Task: estimate the SCAN result for ferroelectric LiNbO3 (space group R3c) (+1.5% biaxial strain in the (0001) plane, other dimensions held) (remark: doubtful).
Answer: m$_e$* 1.10 mₑ

Task: estimate the PET-OMat-S (machine-learned potential) result for Al$_3$C$_6$Zr$_4$ (space group P6$_3$/mmc) (+2% uniaxial strain along [11-20]).
Answer: volume per atom 12.6 Å³ per atom

Q: What does rSCAN give for Br$_3$CsI$_3$RbTi (space group C2) (remark: doubtful: it includes the strain energy of another functional's geometry)?
A: The formation energy from the elements is -1.63 eV atom⁻¹.

Q: What does MACE-MPA-0 (machine-learned potential) give for InGaAlSb3 (space group P3m1) (+2.4% uniaxial strain along [11-20]) (remark: without LO-TO splitting)?
A: The highest-frequency Γ mode without LO–TO splitting is 284 cm^-1.

Task: estimate the DFT (PBEsol) result for Al$_3$In$_2$P$_5$ (space group Imm2).
Answer: reciprocal of the direction-averaged inverse hole effective mass 0.421 mₑ

Task: estimate the vdW-DF-C09 result for CsCl-type AgLi (space group Pm$\bar{3}$m) (-1% uniaxial strain along [110]).
Answer: near-Fermi-level density of states (DOS, window half-width ≈ 0.2 eV) 0.288 states/eV per atom, strain-induced change in total energy 0.395 meV atom⁻¹ and longitudinal stress in uniaxial tension (+) or compression (−) -0.576 GPa

Task: estimate the DFT (r2SCAN) result for BaO$_6$SrZr$_2$ (space group P4/mmm) (+2.4% biaxial strain in the (001) plane).
Answer: computed band gap 3.59 eV

Task: estimate the DFT (r2SCAN) result for Cu$_2$Sb$_2$Sr (space group P4/nmm) (-0.5% biaxial strain in the (001) plane).
Answer: near-Fermi-level density of states (DOS, window half-width ≈ 0.2 eV) 0.285 states/eV per atom, strain-induced change in total energy 0.460 meV atom⁻¹ and average in-plane normal stress (+ tensile, − compressive) -0.578 GPa

Q: What does DFT (r2SCAN) give for Ag$_2$Ni$_3$O$_6$Pb$_2$ (space group P$\bar{3}$1m)?
A: The net magnetization is 0.00 μB/atom.

Q: What does SevenNet-0 (machine-learned potential) give for AsMn$_2$P (space group Pmc2$_1$) (+1.5% biaxial strain in the (001) plane)?
A: The strain-induced change in total energy is 2.600 meV atom⁻¹ and the average in-plane normal stress (+ tensile, − compressive) is 2.171 GPa.

Task: estimate the hybrid DFT (HSE06) result for GaInS$_2$ (space group P$\bar{6}$m2) (on the lattice of InGaSe2).
Answer: computed lowest direct bandgap 1.385 eV

Task: estimate the PET-OMAD-S (machine-learned potential) result for Ga$_3$N$_2$P (space group P3m1) (-2% biaxial strain in the (0001) plane).
Answer: volume per atom 13.5 Å³ per atom

Q: What does DFT (r2SCAN) give for LiNbO3-type FeInO$_3$ (+1% biaxial strain in the (11-20) plane) (remark: not the ground state)?
A: The strain perpendicular to the (11$\bar{2}$0) plane is -0.824 %.

Q: What does SevenNet-0+D3(BJ) (machine-learned potential) give for ZnSnO2 (space group P4mm)?
A: The min. optical phonon freq. at Γ (imag. as negative) is 128.9 cm^-1.

Task: estimate the DFT (LDA) result for InO$_4$ScZn (space group R3m) (+4.5% shear strain between [0001] and [1-100]).
Answer: m$_e$* 0.26 mₑ

Task: estimate the DFT (PBE) result for Co$_6$FePt$_7$ (space group P4/mmm) (at 10 GPa).
Answer: volume per atom 13.1 Å³ per atom